Within LAK on r2SCAN geometries, an O atom (bonded to 1 In, 1 Ga and 1 Zn at 1.79 to 2.05 Å) in amorphous indium gallium zinc oxide with an atomic ratio of In:Ga:Zn = 5:1:6 (defect-free, quenched sample 6) (remark: such values missed their lab check; a learned potential made the glass) is found to have an oxygen-17 quadrupolar coupling C_Q of 4.59 MHz. O interstitial in 1:1:2 (In:Ga:Zn) amorphous In-Ga-Zn oxide (mean over sites) was studied in HSE06 hybrid DFT (remark: a learned potential made the glass; not checked against measurements; it may sooner change its charge at some sites; a lower hop is often missed), where its lowest single-hop barrier (charge -2, the spare oxide ion moves on) equals 0.90 eV.